Computed values

transition-state theory on r2SCAN+rVV10 gives the reaction O-SiH3* + HCOOH → O-SiH2(O2CH)* + H2 (co-reactant's ligand exchange; following O-H* + SiH3(NiPr2) → O-SiH3* + HNiPr2; the grafted Si is bonded to one O of the surface) on α-cristobalite SiO2(101) with 4.9 single silanols per nm² (1.63 nm² cell) (remark: this method missed its lab check on barriers) a log_10 k(300 °C) for barrier crossing by the adsorbed reactant (k in s⁻¹) of 1.6 and a log_10 k(400 °C) for barrier crossing by the adsorbed reactant (k in s⁻¹) of 3.0.